Simulation summary

formula  space group  theory  result
Ca₃Al₂Ge₂  C2/m, monoclinic  r2SCAN  formation energy per atom -0.52 eV per atom
Sc₂PdAl  Fm3̄m, cubic  r2SCAN  interband imaginary permittivity ε″ at 0.5 eV 20; interband imaginary permittivity ε″ at 0.75 eV 7.9; interband imaginary permittivity ε″ at 1 eV 7.7; interband imaginary permittivity ε″ at 1.25 eV 9.1; interband imaginary permittivity ε″ at 1.5 eV 9.0; interband imaginary permittivity ε″ at 2 eV 8.8
Y4Sb3S  Cmmm  r2SCAN+rVV10  orbital-resolved DOS at EF for Y 4d (eV⁻¹ per Y atom) 0.38; orbital-resolved DOS at EF for Sb 5s (eV⁻¹ per Sb atom) 0.002; orbital-resolved DOS at EF for Sb 5p (eV⁻¹ per Sb atom) 0.077; orbital-resolved DOS at EF for S 3p (eV⁻¹ per S atom) 0.043
YPdSn  P6̄2m, hexagonal  r2SCAN  shear modulus μ 38.9 GPa; tensile modulus 103 GPa; Poisson's ratio σ 0.32; ρ_calc 7.90 g/cm3; K 97.2 GPa; universal anisotropy index (5G_V/GR + KV/KR − 6) 0.38
C₁₅H₁₆O₅  P1̄, triclinic  r2SCAN+rVV10  mean net atomic charge of C from Bader analysis 0.34 e; mean net atomic charge of H from Bader analysis 0.06 e; mean net atomic charge of O from Bader analysis -1.18 e
La₃Ru₂Ga₄  C2/m, monoclinic  r2SCAN  orbital-resolved DOS at EF for La 5d (eV⁻¹ per La atom) 0.45; orbital-resolved DOS at EF for La 4f (eV⁻¹ per La atom) 0.067; orbital-resolved DOS at EF for Ru 4d (eV⁻¹ per Ru atom) 0.46; orbital-resolved DOS at EF for Ga 4s (eV⁻¹ per Ga atom) 0.035; orbital-resolved DOS at EF for Ga 4p (eV⁻¹ per Ga atom) 0.28
YFeGe3  Cmcm  r2SCAN  Ge 4p electron count per atom (filled states) 2.8; EF-referenced center of mass of the occupied Ge 4p partial DOS -3.96 eV
C₂H₄N₈O₂Rb₂  P2₁/c, monoclinic  r2SCAN+rVV10  mean Bader atomic volume of rubidium 25.7 Å^3; mean Bader atomic volume of carbon 6.7 Å^3; mean Bader atomic volume of oxygen 20.3 Å^3; mean Bader atomic volume of nitrogen 13.7 Å^3; mean Bader atomic volume of hydrogen 1.9 Å^3